{"compound": "SnAg2Pd3", "space_group": "Cmmm", "method": "MGGAC", "DOS within ~0.2 eV of EF [states/eV per atom]": 0.252}